Computed values

monoclinic ZrO2 [P2_1/c, #14], (N_O + Cl_O) complex, charge +3, spin 1/2, on the O site with 3 Zr at a mean 2.09 Å and the O site with 3 Zr at a mean 2.09 Å, about C1 symmetry, nucleus: Zr with 6 O at 2.07 to 2.34 Å and 1 N at 2.26 Å, 2.26 Å from the atom with the most spin by DD-PBE0 on HSE06 geometries (remark: the isotropic part lacks core polarization) => ⁹¹Zr anisotropic hyperfine coupling constant b (A∥ = a + 2b) -0.82 MHz